Computed values

Q: What does r²SCAN+rVV10 give for an individual H atom on a suspended, defect-free single-layer h-BN membrane (in the landing configuration)?
A: The calculated Eg at Γ (72-atom periodic sheet) is 3.21 eV.

Task: estimate the rev-vdW-DF2 result for cyclo[CH(SiI₃)CHCHCHCH](ads) on Mo₃Si(110), Si-terminated.
Answer: adsorption zero-point energy difference, adsorbed minus free state 0 eV, net Bader charge of the adsorbate -0.51 e, work function change upon adsorption at one adsorbate per 1.35 nm² -0.28 eV and maximum harmonic vibrational wavenumber of the adsorbate 3138 cm^-1

Task: estimate the B2GP-PLYP-D3(BJ)//ωB97X-D3(BJ) result for the gas-phase dissociative electron attachment e⁻ + CH2(SiMe3)2 → CH2SiMe3 + SiMe3⁻ (parent molecule: bis(trimethylsilyl)methane) (remark: not checked against measurements).
Answer: thermochemical reaction threshold ΔE(0 K) 3.11 eV

Task: estimate the r2SCAN result for cleavage on the (-111) plane of HfO2 [P21/c] (baddeleyite structure, axes a < b < c, β = 100°, cut between atomic planes 0.67 Å apart, with O outermost on both sides) (remark: on a k-mesh that may miss the band edges).
Answer: calculated band gap at a rigid opening of 1.05 Å 3.77 eV, calculated band gap at a rigid opening of 1.4 Å 3.59 eV, calculated band gap at a rigid opening of 1.9 Å 3.41 eV, calculated band gap at a rigid opening of 2.6 Å 3.13 eV and calculated band gap at a rigid opening of 3.6 Å 3.02 eV

Task: estimate the harmonic transition-state theory on rev-vdW-DF2 result for the elementary step CH₃N* + * → CH₂N* + H* on Al₃Ti(110) with Al termination (remark: this method missed its lab check on barriers).
Answer: log10(kf/s⁻¹) at 200 °C 2.7, log10(kf/s⁻¹) at 300 °C 4.5, log10(kf/s⁻¹) at 400 °C 5.7 and common logarithm of the rate constant of the back reaction in s⁻¹ per site, at 300 °C and unit coverages 8.3

Q: What does PBEsol on HSE06 geometries give for Cu_Zr in baddeleyite (ZrO₂) (charge 0, spin 1/2, about C1 symmetry, nucleus: Zr with 7 O at 2.04 to 2.27 Å, 4.74 Å from the atom with the most spin) (remark: hardly checked against measurements for such a metal; the isotropic part is numerically unsure by about 3 MHz; the isotropic part lacks core polarization)?
A: The ⁹¹Zr isotropic hyperfine coupling constant is -3.74 MHz.

Q: What does LAK on r²SCAN geometries give for an H atom (neighbours In at 1.70 Å (which has 3 O); nearest O at 3.18 and 3.24 Å; H at 2.27 Å) at an O vacancy holding two H (charge 0; as two H on metals; the missing O was bonded to 2 In and 1 Ga; nearest metals Ga at 1.9 Å, In at 2.3 Å, In at 2.3 Å, In at 3.5 Å and Zn at 4.0 Å) in reduced-density amorphous InGaZnO₄ (ρ = 4.75 g cm⁻³) (remark: such values missed their lab check, which had only other elements; a learned potential made the glass)?
A: The ²H quadrupole coupling constant C_Q is 0.070 MHz and the quadrupole asymmetry parameter η is 0.01.

Q: What does PBE0-D3(BJ) give for the gas-phase reaction SeHPh → SeH + Ph (remark: not checked against measurements)?
A: The bond strength as the dissociation enthalpy at T = 298 K is 310.2 kJ mol⁻¹ and the reaction entropy at 298 K and 1 bar is 146 J/(mol K).

Task: estimate the PBEsol result for CdTe [No. 216] (under (111)[112̄] shear, all other stress components relaxed).
Answer: shear component of the Cauchy stress at an imposed shear strain of 1.4% 0.14 GPa, shear component of the Cauchy stress at an imposed shear strain of 3.5% 0.35 GPa, shear component of the Cauchy stress at an imposed shear strain of 7% 0.66 GPa, shear component of the Cauchy stress at an imposed shear strain of 10.5% 0.92 GPa, shear component of the Cauchy stress at an imposed shear strain of 14% 1.13 GPa and shear component of the Cauchy stress at an imposed shear strain of 17.5% 1.31 GPa

Q: What does LAK on r²SCAN geometries give for a Zn atom (bonded to 4 O; 3.49 Å from the defect) at an O vacancy (charge +2; the missing O was bonded to 2 Ga and 1 Zn; nearest metals Zn at 2.0 Å, Ga at 2.2 Å, Ga at 2.3 Å, Ga at 2.5 Å and Ga at 3.3 Å) in a-InGaZnO (In:Ga:Zn = 2:1:1) (remark: such values missed their lab check; a learned potential made the glass)?
A: The ⁶⁷Zn quadrupolar coupling constant C_Q is 5.6 MHz.

Task: estimate the HSE06 ΔSCF on r²SCAN+rVV10 geometries result for a C atom (bonded to 3 H and Al, and to Al of the surface; one of 2 alike) of intact adsorbed AlMe2(OiPr) on bare alpha-Al₂O₃ (0001) (adsorption density 0.73 nm⁻²) (remark: its lab check passed, but had no case like this; at best metastable, as a reacted form is lower).
Answer: C 1s core ionization energy (relative to the vacuum level of the surface with no adsorbate, calibrated using one experimental peak) 289.53 eV

Q: What does r²SCAN+rVV10 give for Sn(NMe2)4 adsorbed on bare C54-TiSi2(001) (coverage 0.64 per nm², reacted: split into SnC2H6N (on Si and Ti), 2 × C2H6N (on Ti) and C2H6N (on Si), 3 Sn-N bonds opened) (remark: not checked against measurements; the thin slab distorts; the surface is metastable, as it has a lower form; other products may be lower)?
A: The energy of reactive adsorption from the gas phase, negative for exothermic adsorption is -4.84 eV.

Task: estimate the r2SCAN result for an In atom (bonded to 5 O at 2.03 to 2.31 Å) in a-InGaZnO (In:Ga:Zn = 3:1:1) (defect-free, melt-quenched sample 1) (remark: such values missed their lab check, which had only other elements; a learned potential made the glass).
Answer: ¹¹⁵In nuclear quadrupole coupling constant (C_Q) -234 MHz and quadrupole asymmetry parameter η 0.53

Q: What does PBE0-D3(BJ)//ωB97X-D3(BJ) give for gaseous PdF4 (name: palladium tetrafluoride) (remark: not checked against measurements; a ground state's spin is unsure)?
A: The adiabatic ionization potential (cation consists of loosely bound fragments) is 13.41 eV.

Task: estimate the PBE0-D3(BJ)/SMD//B3LYP-D4 result for the aqueous cleavage of the Si-Si bond of Si(OSiH3)3-SiH3 (a cluster model of silicon under its native oxide) by HF (3 further explicit waters, etchant at 1 mol/L, associative path) (remark: this method missed its lab check).
Answer: Gibbs energy change ΔG for forming the prereaction complex from the separated reactants at 25 °C 34.2 kJ mol⁻¹, Gibbs free energy of the first transition state (Si-F bond formation and 2 H transfers) relative to the separated reactants at 25 °C 62.6 kJ mol⁻¹, G(first intermediate, adduct) − G(separated reactants) at 25 °C 57.2 kJ mol⁻¹, ΔG(separated reactants → TS2) for Si–Si bond cleavage at 25 °C 104.9 kJ mol⁻¹, Gibbs free energy of the second intermediate (bond cleaved, new group on the central atom) relative to the separated reactants at 25 °C 91.0 kJ mol⁻¹ and Gibbs energy ΔG of transition state 3 (hydrogen transfer step) with respect to infinitely separated reactants at 25 °C 92.0 kJ mol⁻¹

Task: estimate the r²SCAN+rVV10//rev-vdW-DF2 result for Rh(C2H4)Cp adsorbed on Si-terminated MnP-type RhSi(011) (axes b < a < c) (remark: the same calculation in rev-vdW-DF2 missed its lab check).
Answer: formation energy (reference species: Rh(s), CH₄(g), H₂(g)) 7.12 eV

Task: estimate the PBEsol result for wurtzite AlN with Mg on 4.17% of the cation sites and Ta on 2.08% of the cation sites (stress-free, one quasi-random Al45Mg2TaN48 cell, single domain) (remark: not checked against measurements).
Answer: elastic tensor component C11 361 GPa, elastic tensor component C12 135 GPa, elastic tensor component C13 109 GPa, elastic tensor component C33 325 GPa and elastic tensor component C44 106 GPa

Task: estimate the r2SCAN result for one added water molecule (whole or as two hydroxyls) in amorphous In-Ga oxide (In:Ga = 1:1) (at a site beside a void where it rests at charge 0 as two hydroxyls, with O bonded to Ga at 1.86 Å, In at 2.14 Å, and O bonded to Ga at 2.01 Å, In at 2.41 Å, In at 2.60 Å) (remark: a learned potential made the glass; not checked against measurements, and a related check on crystals missed; one site in one model).
Answer: reaction energy for dissociation of the molecule into two hydroxyls -0.61 eV

Q: What does RPBE give for O at the Σ13 (320) symmetric tilt grain boundary about [001] in fcc Cu (Γ = 1/0.69 atoms/nm²) (remark: the same calculation in r2SCAN missed its lab check)?
A: The minimum segregation energy over all sites, relative to an interstitial site in bulk Cu (negative if bound) is -0.95 eV.

Task: estimate the LDA result for wurtzite AlN with Mg on 8.33% of the cation sites and Hf on 8.33% of the cation sites ((0001) film at +2% biaxial strain, one quasi-random Al40Mg4Hf4N48 cell, single domain) (remark: the same calculation in r2SCAN+rVV10 missed its lab check).
Answer: effective piezoelectric coefficient d33,f of a clamped film along the film normal 11.70 pm/V

Task: estimate the rev-vdW-DF2 result for an adlayer of atomic O on Mo/N-terminated β-Mo2N(001) (1.08 nm² cell) (remark: not checked against measurements; the surface itself rearranges; at best metastable in rev-vdW-DF2; the program warned about an electronic state; may be far too high, as forms that rebuild the surface were set aside).
Answer: ΔEf per adsorbate at 17.6 nm^-2 vs. O₂(g), mean -2.63 eV

Task: estimate the ωB97M-V//ωB97X-D3(BJ) result for the gas-phase electron-impact dissociative ionization Mg(CF₃)₂ + e⁻ → CF₃⁺ + Mg(CF₃) + 2e⁻ (remark: not checked against measurements).
Answer: thermochemical reaction threshold ΔE(0 K) 11.78 eV

Q: What does ωB97X-D3(BJ) give for gaseous TaCl5(OH2)⁺ (doublet, cation of: aquapentachlorotantalum)?
A: The q_Hirshfeld(Ta) is 0.60 e, the Hirshfeld q_min(Cl) is -0.02 e, the max. Hirshfeld charge on one Cl atom is 0.07 e, the Hirshfeld charge on the aqua ligand is 0.29 e, the spin population (Hirshfeld) of the tantalum atom is 0.01 and the minimum Cl atomic spin population (Hirshfeld) is 0.00.

Task: estimate the PBEsol result for the band of the Si-H stretch of SiH2 bonded to two Si (2 modes per cell) at the reacting site before the step Si2H5* → SiH* + SiH4(g) (at two bonded surface atoms (Si-Si2H5 and Si-H)) on otherwise H-covered Si(110) (1.3 nm² cell).
Answer: harmonic vibrational frequency (intensity-weighted average) 2119 cm^-1